[PBE0-D3(BJ)//ωB97X-D3(BJ)] the gas-phase ligand exchange AlF3 + SiH2Cl2 → AlHF2 + SiHCl2F (remark: not checked against measurements): activation enthalpy at 298 K (from separated reactants, singlet path) = 23.3 kJ/mol
[GGA-PBEsol] vacancy-compensated Na-doped wurtzite ZnO (Na on 4.17% of cation sites, vacancies on 2.08% of O sites), no applied stress, one SQS realization with cell contents Zn46Na2O47, uniformly poled (one domain) (remark: not checked against measurements): elastic constant C11 = 185 GPa, elastic constant C12 = 113 GPa, elastic constant C13 = 99 GPa, elastic constant C33 = 189 GPa, elastic constant C44 = 33 GPa
[r2SCAN+rVV10] P_Se–V_Se complex with both defects in the same Se plane of free-standing monolayer 2H-WSe2: most stable charge with Fermi level in mid gap = -1 e
[r2SCAN on HSE06 geometries] α-quartz SiO2 (space group P3221), interstitial Ag, charge 0, spin 1/2, about C2 symmetry, nucleus: O with 2 Si at 1.62 Å, 4.57 Å from the atom with the most spin, mean of 2 alike (remark: this charge is never the stable one; in a test radical the isotropic part was over 25% off the all-electron value): isotropic ¹⁷O hyperfine coupling a = -5.87 MHz, axial ¹⁷O hyperfine coupling b (A∥ = a + 2b) = -1.11 MHz